{"formula": "Al3Ru2", "sg": "I4/mmm", "case": "Au_Ru center, element-rich limits at μi = μi(pure element) or where a vacancy formation energy reaches zero, other compounds neglected", "xc": "RPBE on r2SCAN geometries", "remark": "not checked against measurements", "solution energy of Au under Ru-rich conditions, relative to bulk Au [eV]": 0.69, "solution energy of Au under Al-rich conditions, relative to bulk Au [eV]": -0.99}
{"formula": "interstitial Ag solute atom in organically modified silicate glass (SiCOH) with two methyl groups to every three Si", "case": "charge state +2, EF at midgap, averaged over the lowest-energy site of each cell", "xc": "HSE06 on r2SCAN geometries", "remark": "not checked against measurements; the glass is a bond-switching model; this method may prefer other sites", "E_sol (ref. free Ag atom) [eV]": 3.39}